Calculations on a Cd-on-La substitution in A-type La$_{2}$O$_{3}$ with DD-RSH-CAM yield a distance from the Cd atom to its nearest neighbour, O (charge +1) of 2.15 Å, a displacement of the Cd atom from the lattice site (charge +1) of 0.47 Å, a distance from the Cd atom to its nearest neighbour, O (charge -1) of 2.19 Å, a displacement of the Cd atom from the lattice site (charge -1) of 0.34 Å, a distance from the Cd atom to its nearest neighbour, O (charge -3) of 2.66 Å and a displacement of the Cd atom from the lattice site (charge -3) of 0.31 Å. With HSE06, we obtain for Cd on Si's site in α-quartz SiO2 (P3221) (remark: this charge state isn't settled) a distance from the Cd atom to its nearest neighbour, O (charge 0) of 1.95 Å, a displacement of the Cd atom from the lattice site (charge 0) of 1.39 Å, a distance from the Cd atom to its nearest neighbour, O (charge -1) of 2.01 Å, a displacement of the Cd atom from the lattice site (charge -1) of 0.37 Å, a distance from the Cd atom to its nearest neighbour, O (charge -2) of 2.08 Å and a displacement of the Cd atom from the lattice site (charge -2) of 0.27 Å. With HSE06, we obtain for a Cd-on-Sn substitution in tetragonal rutile SnO$_{2}$ a distance from the Cd atom to its nearest neighbour, O (charge 0) of 2.12 Å, a displacement of the Cd atom from the lattice site (charge 0) of 0.00 Å, a distance from the Cd atom to its nearest neighbour, O (charge -1) of 2.15 Å, a displacement of the Cd atom from the lattice site (charge -1) of 0.00 Å, a distance from the Cd atom to its nearest neighbour, O (charge -2) of 2.19 Å and a displacement of the Cd atom from the lattice site (charge -2) of 0.00 Å. Calculations on a Cd-on-Zr substitution in tetragonal ZrO$_{2}$ with r²SCAN (remark: this charge state isn't settled) yield a distance from the Cd atom to its nearest neighbour, O (charge +2) of 2.25 Å and a displacement of the Cd atom from the lattice site (charge +2) of 0.04 Å.